Bi₃Ba₅O (I4/mcm) | hybrid DFT (HSE06) | calculated direct band gap: 0.44 eV